* wurtzite AlN in P63mc, Ga on Al's site next to Li on Al's site, charge 0, spin 1, about Cs symmetry, nucleus: N with 3 Al at 1.83 to 1.86 Å and 1 Li at 1.90 Å, 3.4 Å from the atom with the most spin, mean of 2 alike: r2SCAN on HSE06 geometries ¹⁴N nuclear quadrupole coupling constant -0.57 MHz, Voronoi atomic spin population ρ 0.113 electrons
* zinc-blende boron nitride, Mg–C defect pair (Mg_B–C_B), charge +1, spin 1/2, about Cs symmetry, nucleus: N with 4 B at 1.55 to 1.57 Å, 2.33 Å from the atom with the most spin: r2SCAN on HSE06 geometries ¹⁴N nuclear quadrupole coupling constant 0.44 MHz, Voronoi atomic spin population ρ 0.057 electrons
* wurtzite GaN in P63mc, interstitial Ir, charge +2, spin 1/2, about Cs symmetry, nucleus: N with 1 Ir at 1.74 Å and 2 Ga at 1.90 to 2.12 Å, 1.74 Å from the atom with the most spin: DD-PBE0 on HSE06 geometries (remark: this charge is never the stable one; the sign means little, as η is near 1) ¹⁴N nuclear quadrupole coupling constant -2.63 MHz
* Si2N2O in Cmc21, Al on Si's site next to F on O's site, charge -1, spin 1/2, about C1 symmetry, nucleus: N with 2 Si at 1.69 to 1.70 Å and 1 Al at 1.87 Å, 3.72 Å from the atom with the most spin: r2SCAN on HSE06 geometries (remark: this charge is never the stable one) ¹⁴N nuclear quadrupole coupling constant -1.77 MHz, Voronoi atomic spin population ρ 0.041 electrons
* beta-Si3N4 in P63/m, P on Si's site next to Ti on Si's site, charge -2, spin 1/2, about C1 symmetry, nucleus: N with 1 P at 1.66 Å, 1 Si at 1.69 Å and 1 Ti at 1.94 Å, 1.94 Å from the atom with the most spin: r2SCAN on HSE06 geometries ¹⁴N nuclear quadrupole coupling constant 2.26 MHz, Voronoi atomic spin population ρ 0.019 electrons